DFT results

At the CCSD(T)//PBE0-D3(BJ) level, the gas-phase reaction Zn(NEt2)2 + NH3 → Zn(NH2)(NEt2) + HNEt2 (remark: not checked against measurements; the saddle lies below the separated products; the barrier from the reactants' complex may be much higher) shows a ΔH‡ (298 K), one step, relative to separated reactants of 3.2 kJ mol⁻¹.
According to PBE0-D3(BJ)/SMD//B3LYP-D4, the NH₂O⁻-induced splitting of the Si–N bond of the water-solvated silicon nitride cluster SiF₃-N(SiH₃)₂ (3 extra explicit H2O, [etchant] = 1 M, associative pathway) (remark: this method missed its lab check; the change with temperature is unreliable; rough, as its top isn't a saddle; ωB97M-V's Si-N barriers are far below those from measured etch rates) has a base-10 logarithm of the per-bond Eyring rate in s⁻¹ at 80 °C and an etchant concentration of 1 mol L⁻¹ of -30.6.
According to DFT-r2SCAN, an O atom (bonded to 1 In, 1 Ga and 1 Zn; to 2 In, 1 Ga and 1 Zn without the defect; 2.99 Å from the defect) at an O vacancy (charge +2; the missing O was bonded to 2 Ga and 1 Zn; nearest metals Zn at 2.1 Å, Ga at 2.3 Å, Ga at 2.8 Å, Zn at 3.1 Å and In at 3.1 Å) in amorphous 2:1:2 indium-gallium-zinc oxide (remark: not checked against measurements; a learned potential made the glass; without the cell's charged background, about 0.2 eV higher per unit of positive charge; with the core hole its sign may differ) has an initial-state oxygen 1s core-electron binding energy minus its mean value in the film without defects of -0.07 eV and an O 1s binding energy shift in the initial-state approximation, relative to the same atom without the defect of -0.08 eV.
At the LAK on r2SCAN geometries level, an O atom (neighbours Zn at 2.05 Å (which has 4 O), Zn at 2.06 Å (4 O), In at 2.22 Å (5 O), In at 2.28 Å (5 O); H at 2.14 Å; 2.14 Å from the defect) at interstitial H (charge 0; as H on metal; nearest metals Zn at 1.8 Å, Zn at 1.9 Å, In at 2.1 Å, Zn at 2.1 Å and In at 3.2 Å) in amorphous In-Ga-Zn oxide (In:Ga:Zn = 5:1:6) (remark: a learned potential made the glass; the structure isn't a minimum in HSE06; this form is never the stable one in HSE06) shows a ¹⁷O isotropic hfcc of -60.0 MHz, a principal value of A(¹⁷O) with the smallest magnitude of -31.0 MHz, a ¹⁷O hyperfine principal value (intermediate in magnitude) of -31.0 MHz and a ¹⁷O hyperfine principal value (largest in magnitude) of -117 MHz.